Computed values

Task: estimate the r2SCAN+rVV10 result for Sn3SbAs2 [Fmm2].
Answer: electrons per atom (filled shells, Sn 5s) 1.6, band centre from the Fermi level (filled shells, Sn 5s) -6.95 eV, electrons per atom (filled shells, Sn 5p) 2.2, electrons per atom (filled shells, Sb 5s) 1.6, band centre from the Fermi level (filled shells, Sb 5s) -9.43 eV and electrons per atom (filled shells, Sb 5p) 3.3

Q: What does r2SCAN give for La2Pt4GaAs3 [#115]?
A: The electrons per atom (filled shells, La 5d) is 2.1, the band centre from the Fermi level (filled shells, La 5d) is -2.90 eV, the electrons per atom (filled shells, La 4f) is 0.2, the band centre from the Fermi level (filled shells, La 4f) is -2.02 eV, the electrons per atom (filled shells, Pt 5d) is 8.8 and the band centre from the Fermi level (filled shells, Pt 5d) is -3.76 eV.